Calculated properties

According to DFT (PBEsol), silicon carbide (F4̄3m, #216) ((110) equi-biaxial tensile straining with free Poisson relaxation perpendicular to the plane) (remark: not checked against measurements) has an ideal biaxial strength (first peak of the true stress) of 45.4 GPa and an engineering biaxial strain at the peak stress of 18 %.
At the HSE06 hybrid DFT level, Bi on Mg's site in MgZn3Se4 (P-43m) (an ordered alloy) (remark: spin-orbit coupling matters here, and is left out; the host's gap may be too narrow) shows a transition level above valence band (+1/0) of 2.30 eV and a transition level below conduction band (+1/0) of 0.34 eV.
According to PBEsol on HSE06 geometries, the complex formed by Si-site As and Si-site Sn in alpha-quartz silicon dioxide (P3₂21, #154) (charge 0, spin 1/2, about C1 symmetry, nucleus: O with 1 As at 1.74 Å and 1 Sn at 1.93 Å, 1.74 Å from the atom with the most spin) (remark: this charge is never the stable one) has an isotropic ¹⁷O hyperfine coupling a of -16.7 MHz, an axial ¹⁷O hyperfine coupling b (A∥ = a + 2b) of -6.17 MHz, a quadrupole coupling eQVzz/h of ¹⁷O of -7.55 MHz and a net spin on the atom (in its Voronoi cell) of 0.036 electrons.
According to rev-vdW-DF2, Ir(CH₂CHCH₂)₃ on O-precovered Ir(111) (7.4 O/nm²) (slab area 1.61 × 10⁻¹⁴ cm² per cell) has a shortest bond from adsorbate C to surface Ir of 2.18 Å, a longest Ir-C bond length within the adsorbate of 2.46 Å, a longest C-C bond length within the adsorbate of 1.47 Å and a C-H bond length within the adsorbate of 1.15 Å.
At the HSE06 hybrid DFT level, O-site N in zircon (ZrSiO₄) (N↑ − N↓ equivalent to 1 μB at q = 0 and 0 μB at q = -1) shows a mass-weighted displacement ΔQ between the charge states (0/-1) of 2.09 amu^½ Å and a largest displacement of an atom between the charge states (0/-1) of 0.14 Å.
At the r2SCAN meta-GGA level, interstitial H in amorphous In-La oxide (In:La = 5:1) (charge +1, as a hydroxyl whose O is bonded to In at 2.08 Å, La at 2.50 Å, In at 2.55 Å, with the next O 1.96 Å from H) (remark: a learned potential made the glass; this method's wavenumbers just missed their lab check) shows a harmonic O-H stretch wavenumber of 3431 cm-1, a O-H bond length of 0.980 Å and a Bader charge of H of 0.58 e.
At the r2SCAN-D4/SMD//B3LYP-D4 level, acidic Si–O hydrolysis (cluster: Si(CH₃)(OH)₂-OSiH₃, model for: low-k SiCOH, etchant: aq. H₃O⁺) (no added explicit waters, c(etchant) = 1 mol dm⁻³, via an associative pathway) (remark: this method missed its lab check; with so few waters the barrier may be far off) shows a Gibbs energy barrier at 25 °C (largest rise from the reactants or any minimum reached first) of 80.4 kJ/mol and a log10 of the Eyring rate per bond in s⁻¹ (25 °C, 1 mol/L of etchant) of -1.3.
At the DFT-LDA level, the antipolar Pbca phase of Hf₀.₅Zr₀.₅O₂ with Ca and Ta substituted on 3.12% and 6.25% of the cation sites, respectively (no applied stress, one SQS realization with cell contents Zr₁₅Hf₁₄Ta₂CaO₆₄) (remark: not checked against measurements) shows an energy relative to the polar Pca21 phase of -16.6 meV per formula unit.